Simulation summary

AlCaFO4Si (C2/c) by r²SCANh => net magnetic moment 0.00 μB per atom
PbTe3 (P2_1/m) by r²SCAN+rVV10 => net magnetic moment 0.00 μB per atom
AgBiP2S6 (P-1) by r²SCAN+rVV10 => net magnetic moment 0.00 μB per atom
AcHgTl (P6_3mc) by r²SCAN+rVV10 => net magnetic moment 0.00 μB per atom
S3Tm4 (Cmmm) by r²SCAN (remark: 4f moments left out) => net magnetic moment 0.00 μB per atom
PdAu4 (C2/m) by r²SCAN => net magnetic moment 0.00 μB per atom
CdGeIn2N4 (Pmn2_1) by HSE06+D3 => net magnetic moment 0.00 μB per atom
NbMo5 (Cmmm) by r²SCAN => net magnetic moment 0.00 μB per atom
IrTe2 (P-3m1) by r²SCAN+D4 => net magnetic moment 0.00 μB per atom
GaGe3Ho4 (Pmm2) by r²SCAN (remark: 4f moments left out) => net magnetic moment 0.00 μB per atom
Sc3TiN4 (R-3m) by r²SCAN => net magnetic moment 0.00 μB per atom
H5Mn8 (P-3m1) by r²SCAN => net magnetic moment 0.00 μB per atom
Nb3O (R-3c) by r²SCAN => net magnetic moment 0.00 μB per atom
FeSi-type RuSi by r²SCAN0 => net magnetic moment 0.00 μB per atom
CrO6PdTi (P4_2nm) by r²SCAN (remark: the magnetic order is undecided) => net magnetic moment 0.00 μB per atom
Ca2O4Sn (Pbam) by r²SCAN => net magnetic moment 0.00 μB per atom